cubic niobium carbide was studied in r2SCANh, where its c33 equals 710 GPa, its c44 equals 190 GPa and its c66 equals 190 GPa. Experiment gives it a C44 of 150 GPa (rock salt, single crystal).